Calculations on an isolated sheet of Bi3SbTe6 (+1.6% biaxial strain in its plane) with HSE06@PBE yield an ionization potential of 5.6 eV.
With GFN1-xTB (tight binding), we obtain for the gallium aluminum nitride Ga3AlN4 (Cm, No. 8) (-3% biaxial strain in the (010) plane, other dimensions held) an energy relative to the unstrained cell of 18.21 meV/atom and a mean in-plane stress, positive in tension of -8.111 GPa.
Calculations on the barium cobalt antimonide BaCo2Sb2 (P4/nmm, No. 129) with PBE yield a volume of 22 Å³ per atom.
Calculations on CuMnSb (I-4m2) (-2% uniaxial strain along [001]) with PBEsol yield a lattice constant a of 4.274 Å, a lattice constant c of 5.820 Å, a density of 7.503 g/cm³, a mean distance to the nearest neighbour of 2.585 Å, a shortest distance from Sb to its first shell of neighbours of 2.585 Å and a longest distance from Sb to its first shell of neighbours of 2.585 Å.